Computed values

formula	space group	case	method	remark	result
(101) surface of α-cristobalite SiO2 with 4.9 Q³ silanols/nm²	-	band of the antisymmetric C-H stretch of CH3 bonded to C (the higher in wavenumber of 2 such; 2 modes per cell) at the reacting site after the step O-H* + Hf(MeCp)2Me(OMe) → O-Hf(MeCp)2(OMe)* + CH4, slab model with a cell area of 1.6 nm²	rev-vdW-DF2	such values missed their lab check in r2SCAN+rVV10; the product may have lower forms	intensity-weighted band center in the harmonic approximation 3051 cm⁻¹
clean Si(001)-2×1	-	band of the rock of GeH3 bonded to Si (mixed with the motion of the slab's own bonds; 2 modes per cell) at the reacting site after the step GeH4(g) → GeH3* + H* (at the two atoms of one dimer (bare Si and bare Si)), 2.4 nm² cell	r2SCAN+rVV10	the product may have lower forms	intensity-weighted band center in the harmonic approximation 476 cm⁻¹; harmonic wavenumber with deuterium substituted for hydrogen 390 cm⁻¹
β-Si3N4(0001) surface terminated with 6.0 NH2 and 6.0 NH per nm²	-	band of the antisymmetric Si-N stretch of NH bonded to two Si (mixed with the bend of NH bonded to two Si; one mode per cell) at the reacting site after the step N-H* + MoF6 → N-MoF5* + HF, slab model with a cell area of 1.5 nm²	rev-vdW-DF2	such values missed their lab check in r2SCAN+rVV10; the product may have lower forms; less sure, as it couples to atoms that were held	harmonic frequency ω 916 cm⁻¹
Ge(100)-(2×1), with one OH and one H on each dimer, and every OH on the same side of the row	-	band of the torsion of CH3 bonded to N (mixed with the skeletal bend at Hf bonded to three N and O; 2 modes per cell) at the reacting site after the step O-H* + Hf(NMe2)4 → O-Hf(NMe2)3* + HNMe2, 1.3 nm² cell	rev-vdW-DF2	the product may have lower forms	intensity-weighted band center in the harmonic approximation 283 cm⁻¹
Si0.5Ge0.5(100), with OH on each dimer's Si and H on its Ge, on alternate sides of the row	-	band of the Ge-H stretch of GeH bonded to two Ge and Si (mixed with the Ge-H stretch of GeH bonded to Ge and two Si; one mode per cell), slab model with a cell area of 1.2 nm²	r2SCAN+rVV10	one random arrangement of the alloy	harmonic frequency ω 2050 cm⁻¹; anharmonicity-corrected wavenumber (Morse model) 1969 cm⁻¹; harmonic wavenumber with deuterium substituted for hydrogen 1460 cm⁻¹
gaseous WH2Cl	-	name: chlorodihydridotungsten	ωB97X-D3(BJ)	-	mode 1 harmonic frequency (6 modes sorted low to high) 286 cm⁻¹; mode 2 harmonic frequency (6 modes sorted low to high) 403 cm⁻¹; mode 3 harmonic frequency (6 modes sorted low to high) 403 cm⁻¹; mode 4 harmonic frequency (6 modes sorted low to high) 657 cm⁻¹; mode 5 harmonic frequency (6 modes sorted low to high) 1982 cm⁻¹; mode 6 harmonic frequency (6 modes sorted low to high) 2000 cm⁻¹
α-Al2O3	R-3c, rhombohedral	C incorporated on the Al sublattice neighboring interstitial O, charge -1, C1 symmetry, local vibrational mode: the 2nd highest of 3, mainly a stretch of O-C	DFT (r2SCAN)	its lab check passed, but had no case like this	harmonic frequency ω 1195 cm⁻¹; harmonic LVM frequency (defect carbon as ¹³C instead of ¹²C) 1170 cm⁻¹; harmonic wavenumber after ¹⁶O → ¹⁸O isotopic substitution of the defect's oxygen 1192 cm⁻¹; harmonic vibrational frequency with ¹⁸O substituted for ¹⁶O at an O site 1.34 Å from the defect C atom 1174 cm⁻¹
monoclinic HfO2	P2_1/c, monoclinic	Nb incorporated on the Hf sublattice neighboring a N interstitial, charge 0, at a 3-fold site of O, C1 symmetry, local vibrational mode: the only one, mainly a stretch of O-N	HSE06 at r2SCAN's lattice	its lab check passed, but had no case like this; the structure may be metastable in r2SCAN	harmonic frequency ω 1002 cm⁻¹
gaseous PF2⁺	-	singlet, cation of: phosphorus difluoride	ωB97X-D3(BJ)	-	mode 1 harmonic frequency (3 modes sorted low to high) 410 cm⁻¹; mode 2 harmonic frequency (3 modes sorted low to high) 1034 cm⁻¹; mode 3 harmonic frequency (3 modes sorted low to high) 1071 cm⁻¹
gaseous SiBr2I⁺	-	singlet, cation of: dibromoiodosilyl radical	ωB97X-D3(BJ)	-	mode 1 harmonic frequency (6 modes sorted low to high) 97 cm⁻¹; mode 2 harmonic frequency (6 modes sorted low to high) 108 cm⁻¹; mode 3 harmonic frequency (6 modes sorted low to high) 192 cm⁻¹; mode 4 harmonic frequency (6 modes sorted low to high) 254 cm⁻¹; mode 5 harmonic frequency (6 modes sorted low to high) 583 cm⁻¹; mode 6 harmonic frequency (6 modes sorted low to high) 612 cm⁻¹
gaseous Zn(SH)	-	name: (sulfanyl)zinc	ωB97X-D3(BJ)	-	mode 1 harmonic frequency (3 modes sorted low to high) 348 cm⁻¹; mode 2 harmonic frequency (3 modes sorted low to high) 593 cm⁻¹; mode 3 harmonic frequency (3 modes sorted low to high) 2740 cm⁻¹
gaseous CFCl	-	name: chlorofluoromethylene	ωB97X-D3(BJ)	-	mode 1 harmonic frequency (3 modes sorted low to high) 463 cm⁻¹; mode 2 harmonic frequency (3 modes sorted low to high) 783 cm⁻¹; mode 3 harmonic frequency (3 modes sorted low to high) 1205 cm⁻¹